r2SCAN ΔSCF on HSE06 geometries run on amorphous HfO2/amorphous InGa3Zn2O8 heterostructure, In atom (bonded to 6 O at 2.13 to 2.19 Å; 5.0 Å into the amorphous InGa3Zn2O8 from the interface) in a stack (remark: atoms' shifts narrowly missed their lab check; one small model of the interface) finished: ΔBE(In 3d) vs. the amorphous InGa3Zn2O8 interior mean = -0.02 eV
transition-state theory on rev-vdW-DF2//r2SCAN+rVV10 run on H/Si(100)-(2×1) at one H per dimer atom, MoCl5 adsorbed on a full inhibitor layer of butylphosphonic acid (bound by BuPO3H2 + H* → PC4H10O3* + H2; 5.1 per nm²), slab cell with a surface area of 1.18 nm² (remark: not checked against measurements; with estimated vibrations) finished: Arrhenius Ea for molecular desorption at 400 °C = 0.54 eV, decadic logarithm of the molecular desorption rate constant in s⁻¹ at 250 °C = 11.3, decadic logarithm of the molecular desorption rate constant in s⁻¹ at 400 °C = 12.5, decadic logarithm of the molecular desorption rate constant in s⁻¹ at 550 °C = 13.2